First-principles data

Within r2SCAN with spin–orbit coupling, free carriers (electrons) in α-strontium phosphate is found to have a highest power factor over relaxation time (with a coefficient of at least 100 microvolt per K, 300 K) of 11 ×10¹⁰ W/(m K² s). Within r2SCAN+rVV10, CoV2S6 [#12] (at a temperature of 300 K) (remark: metallic, and in good metals electrons carry most of the heat; the lattice part leaves out scattering by electrons, so may be too high) is found to have a lattice thermal conductivity of 19 W/(m K), an isotopically pure lattice thermal conductivity of 19 W/(m K), a lattice thermal conductivity in 100 nm grains of 10 W/(m K), a lattice thermal diffusivity of 8.9 mm²/s, an isochoric heat capacity of 2.09 MJ/(m³ K) and a heat capacity weighted anharmonic linewidth percent of frequency of 0.79.